DFT results

With PBEsol ΔSCF on r2SCAN geometries, we obtain for interstitial Ir in diamond cubic Si (space group Fd-3m) (charge -1, atom: Ir with 7 Si at 2.37 to 2.94 Å, part of the defect) (remark: such values missed their lab check, which had only other elements; one k-point can split like atoms by about 0.3 eV; the frozen core may make Ir's shifts too large; less sure, as charge may have moved towards the hole) an Ir 4f core-level shift with respect to Ir_Si in the -1 charge state of -0.37 eV.

Calculations on the point defect Ir(Hf) in baddeleyite-type hafnium dioxide (charge -3, atom: Ir with 4 O at 2.01 to 2.08 Å and 1 Hf at 2.66 Å, part of the defect) with HSE06 ΔSCF on r2SCAN geometries (remark: such values missed their lab check, which had only other elements; the frozen core may make Ir's shifts too large) yield an Ir 4f core-level shift with respect to Ir_Hf in the -1 charge state of -3.01 eV.